Calculated properties

At the PBE0-D3(BJ) level, gaseous Ga(allyl)Cl2 shows a molecular dipole of 2.72 D, a HOMO level of -7.47 eV, a calculated HOMO/LUMO gap, ΔEH-L of 6.08 eV, a ZPVE of 191.0 kJ/mol, a standard molar entropy at 298 K of 401 J/(mol K) and a harmonic wavenumber of the most intense infrared absorption of 430 cm-1.

At the r²SCAN+rVV10 level, planar-constrained hexagonal h-GaN with 4.17% of the cations replaced by Zn and 4.17% by Zr (fully relaxed, single Ga44Zn2Zr2N48 SQS) (remark: not checked against measurements) shows an energy relative to the wurtzite phase of 427.0 meV per formula unit.

According to GGA-PBEsol, vacancy-assisted diffusion of substitutional Re on Nb sites in columbium (space group Im-3m) (path: the lowest for long-range travel) (remark: this method makes the host too soft in shear; this method missed its lab check) has an activation energy for migration under hydrostatic strain, volume change -1.5% of 1.805 eV, an activation energy for migration under hydrostatic strain, volume change +1.5% of 1.800 eV, an Em at -2% biaxial (110) in-plane strain, most favourable orientation of 1.714 eV, an Em at +2% biaxial (110) in-plane strain, most favourable orientation of 1.726 eV, a migration energy at -1% strain under uniaxial stress along [100], most favorable orientation of 1.792 eV and a migration energy at +1% strain under uniaxial stress along [100], most favorable orientation of 1.793 eV.

According to transition-state theory on ωB97M-V//r²SCAN+rVV10, the reaction [C4H9S]* + Ru(tmm)(CO)3 → [C4H9S]Ru(tmm)(CO)2* + CO (Ru(tmm)(CO)3 = tricarbonyl(trimethylenemethane)ruthenium) at a full inhibitor layer of butanethiol (bound by BuSH + OH* → C4H9S* + H2O; 2.7 per nm²), less one molecule per cell, on non-crystalline TiO2 with 4.1 surface OH groups per square nanometer (cell footprint 1.46 nm², gas pressure set to 10 Pa) (remark: not checked against measurements; from a constrained structure, not a true saddle; one patch of a glass that a learned potential made; with estimated vibrations) has a log10 of the net rate per site in s⁻¹ at 150 °C, ignoring competing reactions of -5.4, a log10 of the net rate per site in s⁻¹ at 250 °C, ignoring competing reactions of -4.5 and a log10 of the net rate per site in s⁻¹ at 350 °C, ignoring competing reactions of -3.8.

At the RPBE//rev-vdW-DF2 level, CCC adspecies on the Si termination of NiSi2(111) (remark: the same calculation in rev-vdW-DF2 missed its lab check) shows an E_f (vs. CH4(g), H2(g)) of 7.45 eV.

At the r²SCAN+rVV10 level, one Mo atom on free-standing graphene with a Stone-Wales defect (where it lands) shows a net Bader charge of Mo of 1.26 e, a Hirshfeld magnetic moment of Mo of 1.35 μ_B, a total magnetic moment of 2 μ_B and a minimum Mo–C distance of 1.97 Å.

According to r²SCAN+rVV10//rev-vdW-DF2, the dissociation of adsorbed SiF2CH3 into adsorbed SiFCH3 and F on Mo(110) (remark: the same calculation in rev-vdW-DF2 missed its lab check) has an activation barrier relative to the adsorbed reactant of 0.57 eV.

According to ωB97M-V//ωB97X-D3(BJ), the gas-phase dissociative electron attachment e⁻ + InF3(PMe3) → InF3⁻ + PMe3 (remark: not checked against measurements) has a reaction threshold energy from thermochemistry at 0 K of -0.86 eV.

According to rev-vdW-DF2, Si2H6(ads) on Cl-precovered Rh(111) with an Cl areal density of 4.0 × 10^14 cm⁻² (slab cell with a surface area of 1.01 nm²) (remark: this method missed its lab check on clean surfaces; it may split as it lands) has an adsorption energy (negative values indicate binding) of -0.65 eV.

At the ωB97X-V level, an intermediate of the gas-phase ligand exchange Mo(N(CH3)2)4 + BH3 → MoH(N(CH3)2)3 + BH2N(CH3)2 (singlet spin state, old bonds retained alongside the new) shows a B–N distance (bond formed in the reaction) of 1.57 Å and a B-N Mayer bond order (bond formed by the reaction) of 0.72.

According to HISS, Sn on Si's site next to interstitial H in diamond cubic Si (space group Fd-3m) (net spin 0 μB at charge +1 and 1 μB at charge 0, in a metastable form at charge +1) (remark: one charge is never the lowest (negative U); such values missed their lab check) has a free-to-bound emission linewidth at 0 K (electron capture in charge state +1) of 0.13 eV.

At the HSE06-D3(BJ)//r²SCAN+rVV10 level, the reaction SiH3CH3(g) → SiH2CH3* + H* (dissociative adsorption) at the two atoms of one dimer (bare Si and bare Si) on bare Si(001)-2×1 surface with one P atom buried just below the reaction site (in-plane supercell area 2.36 nm²) (remark: not checked against measurements; its electronic state is in doubt) shows an E_ads before reaction (negative = bound) of -0.68 eV and an energy of the product relative to the separated reactants of -2.52 eV.